MoWCl6Br2 (Imm2) was studied in HSE06 (remark: doubtful: it includes the strain energy of another functional's geometry), where its energy of mixing from WCl3Br and MoCl3Br in the Immm structure equals -7.002 meV/atom.